{"compound": "Cu diffusion along the coincidence interface of Ru(0001) with β-Si3N4(0001)", "system": "near-coincidence 25:3 cell, rotated through 30°, Si3N4 layer under 2.6% and 2.6% in-plane strain", "method": "DFT (PBEsol)", "remark": "the same calculation in r2SCAN missed its lab check; an idealized interface", "energy of Cu in the substitutional position above its ground-state configuration there [eV]": 0.00, "excess energy of the Cu_Ru–V_Ru defect complex over the most favorable Cu state there [eV]": 1.13, "relative stability of the Cu interstitial/interstitialcy (energy above the lowest-energy Cu state there) [eV]": 0.91}